At the r2SCAN+SOC level, the Y₂Mg₄Ca₃ (10-10) surface [P-3m1] (9.5-Å-thick slab) (remark: doubtful: it includes the strain energy of another functional's geometry) shows a surface energy per unit area of 0.87 J/m^2.
According to PET-MAD-S 1.6 (machine-learned potential), the (110) surface of monoclinic V6C5 [C2/m] (8.4 Å film) has a surface energy per unit area of 2.91 J/m^2.
According to PBEsol, the WTa₅C₆ (100) surface [C2/m] (14.1-Å-thick slab) has a surface energy per unit area of 3.42 J/m^2.
According to WC, the Zn₃Cd₂Se₅ (11-20) surface [R3m] (4.1-Å-thick slab) (remark: doubtful: it includes the strain energy of another functional's geometry) has a surface energy per unit area of 0.34 J/m^2.
According to r2SCAN, the SnSeTe (110) surface [C2/m] (3.8-Å-thick slab) (remark: doubtful: it includes the strain energy of another functional's geometry) has a surface energy per unit area of 0.01 J/m^2.
At the PBEsol+SOC level, the (100) surface plane of cobalt monosilicide (CoSi) [Pnma] (10.6-Å-thick slab) (remark: doubtful: it includes the strain energy of another functional's geometry) shows a surface energy per unit area of 3.21 J/m^2.
According to r2SCAN, the BiSn₂Ga₂ (100) surface [I4/mmm] (7.7-Å-thick slab) has a surface energy per unit area of 0.29 J/m^2.
At the r2SCAN+SOC level, the CuPdBaSb₂ (100) surface [P4/nmm] (7.0-Å-thick slab) shows a surface energy per unit area of 0.73 J/m^2.
According to PET-OMAD-S (machine-learned potential), the RhKSe₂ (11-20) surface [R3m] (3.8-Å-thick slab) has a surface energy per unit area of 0.53 J/m^2.
At the PBEsol level, the (10-10) surface of W2Co3Ni3 [R32] (5.8 Å film) shows a surface energy per unit area of 3.02 J/m^2.
According to PBEsol, the Ra₂AsI (11-20) surface [R-3m] (7.4-Å-thick slab) has a surface energy per unit area of 0.54 J/m^2.
At the HSE12s level, the TcV (110) surface [Pm-3m] (10.6-Å-thick slab) (remark: doubtful: it includes the strain energy of another functional's geometry) shows a surface energy per unit area of 3.52 J/m^2.
At the PET-OMat-S (machine-learned potential) level, the (100) surface of ZrTi2In5 [I4/mmm] (6.4 Å film) shows a surface energy per unit area of 1.06 J/m^2.
According to HSE06, the Ni₂W (10-10) surface [P6/mmm] (7.0-Å-thick slab) (remark: doubtful: it includes the strain energy of another functional's geometry) has a surface energy per unit area of 2.80 J/m^2.
At the PBEsol level, the Mg₄CaBa₅ (110) surface [P4/mmm] (12.2-Å-thick slab) shows a surface energy per unit area of 0.45 J/m^2.
According to r2SCAN, the LiRbBr₂ (001) surface [P4/nmm] (9.6-Å-thick slab) has a surface energy per unit area of 0.11 J/m^2.
At the MS-B86bl level, the BeGeSb₂ (110) surface [I-42d] (4.1-Å-thick slab) (remark: doubtful: it includes the strain energy of another functional's geometry) shows a surface energy per unit area of 0.56 J/m^2.
At the HSE06 level, the (110) surface of Hf3Fe2Cu [P4/mmm] (10.9 Å film) (remark: doubtful: it includes the strain energy of another functional's geometry) shows a surface energy per unit area of 2.31 J/m^2.
According to HSE06, the Ga₄Mn₂Y (101) surface [I4/mmm] (4.0-Å-thick slab) (remark: doubtful: it includes the strain energy of another functional's geometry) has a surface energy per unit area of 0.87 J/m^2.
At the r2SCAN+rVV10 level, the (100) surface plane of dirubidium chromium tetrachloride (Rb₂CrCl₄) [I4/mmm] (9.9-Å-thick slab) (remark: doubtful: it includes the strain energy of another functional's geometry) shows a surface energy per unit area of 0.28 J/m^2.
At the HSE06 level, the Ga₂Zn₂Pt₂Mg (11-20) surface [R-3m] (10.8-Å-thick slab) (remark: doubtful: it includes the strain energy of another functional's geometry) shows a surface energy per unit area of 1.19 J/m^2.
According to PET-OMat-S (machine-learned potential), the SiN₂ (110) surface [Pa-3] (4.7-Å-thick slab) has a surface energy per unit area of 4.19 J/m^2.
According to r2SCAN, the BiSc₂SbO₈ (010) surface [Cmmm] (6.9-Å-thick slab) has a surface energy per unit area of 0.66 J/m^2.
At the HSE06 level, the Zr₃Hf₂ScN₆ (010) surface [C2/m] (9.6-Å-thick slab) (remark: doubtful: it includes the strain energy of another functional's geometry) shows a surface energy per unit area of 3.05 J/m^2.